4H-CSi (P6_3mc, No. 186), sulfur–boron defect pair (S_C–B_Si), 4H polytype, charge 0, spin 1/2, on the hexagonal site of C and the hexagonal site of Si, about Cs symmetry, nucleus: Si with 3 C at 1.83 to 1.84 Å and 1 S at 2.23 Å, with the most spin / PBEsol on HSE06 geometries (remark: the cell is far too small for this state; sensitive to the k-mesh) / net spin on the atom (in its Voronoi cell) 0.100 electrons
ferroelectric orthorhombic HfO2, nitrogen–carbon defect pair (N_O–C_O), charge 0, spin 1/2, on the O site with 4 Hf at a mean 2.18 Å and the O site with 4 Hf at a mean 2.18 Å, about C1 symmetry, nucleus: Hf with 6 O at 2.07 to 2.22 Å and 1 C at 2.37 Å, 2.37 Å from the atom with the most spin / DD-PBE0 on HSE06 geometries (remark: the electron may be partly the host's own) / net spin on the atom (in its Voronoi cell) 0.061 electrons